First-principles data

Ca2Pb4Se3S3 (space group Pmmm) / PET-OMat-S (machine-learned potential) / K0 49 GPa
HfCu2Se3 (space group P21/m) / DFT-PBEsol / volume per atom 20.4 A^3/atom
monoclinic In2Ge2O7, point defect Fe(In), site fraction 1/8 / hybrid DFT (HSE06) / theoretical widest band gap in the vicinity of the Fermi level 3.945 eV / theoretical HOMO-LUMO energy gap ΔEHL 3.945 eV / total spin moment per cell 5 Bohr magnetons / maximum site-projected spin moment 4.251 Bohr magnetons; vs measured: undoped In2Ge2O7 (C2/m): band gap 4.43 eV
AlAu4Ba2Ge3 (space group P-4m2), point defect Ge(Au)^{0} (site 3 of 3), cell size N_atoms = 30 / DFT (r2SCAN) / average DOS within approximately ±0.4 eV of the Fermi level 0.404 states/eV per atom
Sn2Ge2SeS5 (space group P21) / r²SCAN+rVV10 / harmonic mean of the directional hole effective masses 0.683 m0 / ΔH_mix relative to SnGeSe3 (P21/c) and SnGeS3 (P21/c) 4.601 meV per atom
Cd3ZnSe3Te (space group R3m), Cl substituting for Te, 1 in 4 / DFT (r2SCAN) / lattice constant a 8.635 Å / lattice constant c 10.67 Å / ⟨d⟩ from the doped site to its 4 NNs 2.767 Å / ΔV_atom/V_atom -0.063 %
SnNi2Te2 (space group P63/mmc) / r²SCAN+D3(BJ) / average DOS within approximately ±0.2 eV of the Fermi level 0.602 states/eV per atom
Rh8Ru, (100)-cut slab, thickness ≈ 8 Å, indexed as {110} in the underlying cubic cell / DFT-PBEsol / lattice constant a 3.775 Å / b 8.017 Å / avg. NN distance rNN 2.561 Å / vertical height h between the lowest and highest atoms 6.453 Å
(11-20)-oriented Sc3C surface (space group R-3m), 4.9 Å thick film / r²SCAN+rVV10 (remark: doubtful: it includes the strain energy of another functional's geometry) / E_surf 1.73 J m-2
Pt3RuY4 (space group P4/mmm), point defect Hf(Y) (14-fold site), site fraction 1/16 / hybrid DFT (HSE06) / average DOS within approximately ±0.4 eV of the Fermi level 0.371 states/eV per atom
HfSi2, (0001) film, about 11 Å thick, with V for the outermost Hf / DFT-PBEsol / average DOS within approximately ±0.2 eV of the Fermi level 0.632 states/eV per atom / spin polarization near EF 7.58 % / maximum site-projected spin moment 0.572 Bohr magnetons
MnHf6P2 (space group P-62m) / MS-B86bl (remark: doubtful: it includes the strain energy of another functional's geometry) / ΔEf -0.67 eV/atom
Sn4TiZrHf10Ge2 (space group Imm2) / vdW-DF2 / average DOS within approximately ±0.4 eV of the Fermi level 0.588 states/eV per atom / ΔH_mix relative to Hf5ZrSn2Ge (Amm2) and Hf5TiSn2Ge (Amm2) 2.830 meV per atom
GaCo3Fe2 (space group P-3m1) / DFT (LDA) / total magnetic moment per atom 1.58 μB/atom
Sn5AlGe8Te14 (space group Cm), two widely spaced dopants / DFT-PBEsol / lattice constant a 14.68 Å / b 8.491 Å / lattice constant c 25.32 Å / d_min(Al–Al) 8.596 Å
Cu2MgSiS4 (space group Pmn21), point defect In(Si), site fraction 1/4 / PET-OMat-S+D3(BJ) (machine-learned potential) / energy of substitution 0.85 eV